the gas-phase dissociative electron attachment e⁻ + SiMe2(OiPr) → SiMe(OiPr)⁻ + CH3; r2SCAN-D4//ωB97X-D3(BJ) (remark: not checked against measurements); thermochemical threshold energy at 0 K: 1.98 eV
surface step WOF$_{4}$* + SiCl$_{3}$* → WOF$_{3}$* + SiCl$_{3}$F* on the silicon-terminated (112) face of tetragonal WSi$_{2}$; harmonic transition-state theory on rev-vdW-DF2 (remark: this method missed its lab check on barriers; further bonds break past the saddle); log10 of the forward rate constant in s⁻¹ (200 °C, per site at unit coverages): 3.7; log10 of the forward rate constant in s⁻¹ (300 °C, per site at unit coverages): 5.2; log10 of the forward rate constant in s⁻¹ (400 °C, per site at unit coverages): 6.2; log10 of the backward rate constant in s⁻¹ (300 °C, per site at unit coverages): -3.8
surface reaction SiH$_{2}$N(C(CH$_{3}$)(NCH(CH$_{3}$)$_{2}$))(CH(CH$_{3}$)$_{2}$)(ads) → iPr-AMD(ads) + SiH$_{2}$(ads) on δ-Ni$_{2}$Si(100) with Ni termination (lattice parameters b < a < c), iPr-amd: N,N'-diisopropylacetamidinate; rev-vdW-DF2 (remark: not checked against measurements); reaction energy (each species adsorbed separately): 0.14 eV
the reaction IrO(acac)* → IrO* + acac* on Ir(211), acac: acetylacetonate; harmonic transition-state theory on RPBE//rev-vdW-DF2 (remark: the barrier may be too low, as DFT didn't follow the whole path); log10 of the forward rate constant in s⁻¹ (200 °C): 8.9; log10 of the forward rate constant in s⁻¹ (300 °C): 9.5; log10 of the forward rate constant in s⁻¹ (400 °C): 10.0; log10 of the backward rate constant in s⁻¹ (300 °C, per site at unit coverages): -0.2
α-cristobalite SiO$_{2}$(101) surface with a single-silanol density of 4.9 nm⁻², reaction O-Hf(C5H5)(NMe2)2* + H2O → O-Hf(NMe2)2(OH)* + CpH (co-reactant's ligand exchange; following O-H* + HfCp(NMe2)3 → O-Hf(C5H5)(NMe2)2* + HNMe2; the grafted Hf is bonded to one O of the surface), cell cross-section 1.63 nm² parallel to the surface; RPBE//r2SCAN+rVV10 (remark: r2SCAN+rVV10 missed its lab check on barriers; a higher saddle may lie on the way); activation barrier (from the adsorbed state): 1.09 eV; transition-state energy (relative to the separated reactants): 0.74 eV; reverse barrier (from the adsorbed products): 0.98 eV
Ge atom dissolved interstitially in amorphous Al$_{2}$O$_{3}$, q = +1, midgap Fermi level, mean over the most stable site in each supercell; DD-PBE0 on r2SCAN geometries (remark: not checked against measurements; a learned potential made the glass); solution energy (against a free Ge atom): -1.69 eV
the aqueous cleavage of the Si-Cl bond of Si(SiH3)3-Cl (a cluster model of silicon after a halogen's etch) by F⁻, 4 further explicit waters, etchant at 1 mol/L, associative path; r2SCAN-D4/SMD//B3LYP-D4 (remark: this method missed its lab check; no saddle was found, so a constrained structure stands in for it); Gibbs energy of the first transition state relative to the separated reactants (Si-F forms, 25 °C): 28.1 kJ/mol; Gibbs energy of the second transition state relative to the separated reactants (Si-Cl breaks, 25 °C): 22.9 kJ/mol
amorphous InGaZnO4 of low density (5.53 g/cm³), O atom (bonded to 1 In and 2 Ga at 1.80 to 2.25 Å), defect-free, quenched sample 1; HSE06 on r2SCAN geometries (remark: such values missed their lab check; a learned potential made the glass); quadrupole coupling C_Q of ¹⁷O: 5.04 MHz
α-Al2O3 (space group R-3c), interstitial Ru, net spin 0 μB at charge +2 and 1 μB at charge +1; HISS (remark: such values missed their lab check); emission width at 0 K (electron capture at charge +2): 0.83 eV; emission width at 0 K (hole capture at charge +1): 0.85 eV
amorphous InGaZnO_x (In/Ga/Zn molar ratio 2/2/1), O atom (bonded to 1 In, 1 Ga and 1 Zn; 3.86 Å from the defect) at interstitial H (charge +1; as a hydroxyl; nearest metals Ga at 2.4 Å, In at 2.5 Å, Ga at 2.5 Å, Zn at 2.6 Å and Ga at 2.9 Å); HSE06 on r2SCAN geometries (remark: such values missed their lab check; a learned potential made the glass); quadrupole coupling C_Q of ¹⁷O: 5.10 MHz
Si (silicon) (space group Fd$\bar{3}$m, No. 227), ordered alloy with arsenic at a site fraction x = 1/16 on the silicon sublattice, Si$_{15}$As (F$\bar{4}$3m), uncharged cell, stretched in the [111] direction with all other strains free to relax; r2SCAN (remark: not checked against measurements; earlier instabilities weren't tested); ideal tensile strength (first peak of the true stress): 17.6 GPa; engineering tensile strain at the peak stress: 17.5 %; change in the ideal tensile strength from the pure host's: -17.7 %
Ru/a-W$_{2}$B/Ru junction with an approximately 10 Å film of melt-quenched W$_{2}$B between hcp Ru(0001) slabs, mean of 3 small samples, listed from the bottom up, close-packed rows parallel; r2SCAN + Landauer transport (remark: this method missed its lab check on sharp joins of pure metals; a learned potential made the glass; the film has reacted with the leads); specific resistance: 2.30 fΩ m²